First-principles data

[r²SCAN] ZrCuSn in P6₃/mmc, #194: avg. Bader vol. (Zr) = 15.9 Å3, avg. Bader vol. (Cu) = 15.8 Å3, avg. Bader vol. (Sn) = 24.0 Å3
[r²SCAN] Li₃PtIn₃O₈ in R-3m, #166: avg. Bader vol. (Li) = 3.3 Å3, avg. Bader vol. (Pt) = 12.3 Å3, avg. Bader vol. (In) = 11.8 Å3, avg. Bader vol. (O) = 14.1 Å3
[r²SCAN] Zn2Te2O7 in P1: avg. Bader vol. (Zn) = 10.0 Å3, avg. Bader vol. (Te) = 14.1 Å3, avg. Bader vol. (O) = 14.2 Å3
[r²SCAN] Fr₂Sn(NH₂)₆ in P-3, #147: avg. Bader vol. (Fr) = 40.7 Å3, avg. Bader vol. (Sn) = 11.4 Å3, avg. Bader vol. (N) = 17.8 Å3, avg. Bader vol. (H) = 4.5 Å3
[r²SCAN] BaZn₂(AsO₄)₂ in P2₁/c, #14: avg. Bader vol. (Ba) = 25.8 Å3, avg. Bader vol. (Zn) = 11.2 Å3, avg. Bader vol. (As) = 8.0 Å3, avg. Bader vol. (O) = 17.4 Å3
[r²SCAN] CaMnPd6 in P4/mmm: avg. Bader vol. (Ca) = 11.3 Å3, avg. Bader vol. (Mn) = 10.9 Å3, avg. Bader vol. (Pd) = 17.6 Å3
[r²SCAN] MgZr3N4 in I4/mmm: avg. Bader vol. (Mg) = 4.7 Å3, avg. Bader vol. (Zr) = 11.2 Å3, avg. Bader vol. (N) = 13.8 Å3
[r²SCAN+rVV10] C₁₅H₁₁FO in Cc, #9: avg. Bader vol. (C) = 10.6 Å3, avg. Bader vol. (H) = 6.0 Å3, avg. Bader vol. (O) = 18.7 Å3, avg. Bader vol. (F) = 15.5 Å3
[r²SCAN] Ta₃SbS₈ in P6₃mc, #186: avg. Bader vol. (Ta) = 12.3 Å3, avg. Bader vol. (Sb) = 20.0 Å3, avg. Bader vol. (S) = 26.6 Å3
[r²SCAN+rVV10] C₁₄H₁₄Cl₂N₂OZn in P-1, #2: avg. Bader vol. (N) = 13.5 Å3, avg. Bader vol. (H) = 6.3 Å3, avg. Bader vol. (Zn) = 12.2 Å3, avg. Bader vol. (C) = 10.0 Å3, avg. Bader vol. (O) = 14.6 Å3, avg. Bader vol. (Cl) = 33.6 Å3
[r²SCAN] MgTiWO₆ in P-31c, #163: avg. Bader vol. (Mg) = 5.1 Å3, avg. Bader vol. (Ti) = 6.7 Å3, avg. Bader vol. (W) = 8.5 Å3, avg. Bader vol. (O) = 13.1 Å3
[r²SCAN] Rb₃K₄AgF₈ in C2/m, #12: avg. Bader vol. (Rb) = 24.7 Å3, avg. Bader vol. (K) = 19.5 Å3, avg. Bader vol. (Ag) = 22.7 Å3, avg. Bader vol. (F) = 17.2 Å3
[r²SCAN+rVV10] RbInAl2Br8 in R-3: avg. Bader vol. (Rb) = 30.8 Å3, avg. Bader vol. (In) = 32.7 Å3, avg. Bader vol. (Al) = 5.3 Å3, avg. Bader vol. (Br) = 41.5 Å3
[r²SCAN] Sc₂Au₂SnSi in Pm, #6: avg. Bader vol. (Sc) = 11.5 Å3, avg. Bader vol. (Au) = 27.7 Å3, avg. Bader vol. (Sn) = 26.2 Å3, avg. Bader vol. (Si) = 21.2 Å3
[r²SCAN] Y6Pd2C in P21/c: avg. Bader vol. (Y) = 19.9 Å3, avg. Bader vol. (Pd) = 40.2 Å3, avg. Bader vol. (C) = 19.8 Å3
[r²SCAN+rVV10] CuBi in Pmma, #51: avg. Bader vol. (Cu) = 13.1 Å3, avg. Bader vol. (Bi) = 30.2 Å3
[r²SCAN+rVV10] C₁₈H₂₂CuN₄O₆ in P-1, #2: avg. Bader vol. (N) = 13.4 Å3, avg. Bader vol. (H) = 5.8 Å3, avg. Bader vol. (Cu) = 12.0 Å3, avg. Bader vol. (C) = 9.0 Å3, avg. Bader vol. (O) = 17.2 Å3
[r²SCAN+rVV10] La2ZnP in Cmcm: avg. Bader vol. (La) = 25.4 Å3, avg. Bader vol. (Zn) = 28.5 Å3, avg. Bader vol. (P) = 32.8 Å3
[r²SCAN] Mg2Pd2Pt3 in C2/m: avg. Bader vol. (Mg) = 5.2 Å3, avg. Bader vol. (Pd) = 18.0 Å3, avg. Bader vol. (Pt) = 20.4 Å3
[r²SCAN] MnNi₄Au in F-43m, #216: avg. Bader vol. (Mn) = 10.9 Å3, avg. Bader vol. (Ni) = 11.2 Å3, avg. Bader vol. (Au) = 18.3 Å3
[r²SCAN] Sr₂Ni₃RhGe₄ in P-4m2, #115: avg. Bader vol. (Sr) = 17.0 Å3, avg. Bader vol. (Ni) = 15.5 Å3, avg. Bader vol. (Rh) = 20.0 Å3, avg. Bader vol. (Ge) = 18.7 Å3
[r²SCAN] Ti₂ReB₂ in P4/mbm, #127: avg. Bader vol. (Ti) = 8.4 Å3, avg. Bader vol. (Re) = 17.7 Å3, avg. Bader vol. (B) = 10.5 Å3
[r²SCAN+rVV10] C₁₈H₃₀N₄S₂ in P-1, #2: avg. Bader vol. (C) = 8.8 Å3, avg. Bader vol. (H) = 6.9 Å3, avg. Bader vol. (N) = 13.6 Å3, avg. Bader vol. (S) = 27.2 Å3
[r²SCAN+rVV10] Tl₃La₂AcSe₆ in C2/m, #12: avg. Bader vol. (Tl) = 32.5 Å3, avg. Bader vol. (La) = 22.4 Å3, avg. Bader vol. (Ac) = 25.8 Å3, avg. Bader vol. (Se) = 36.8 Å3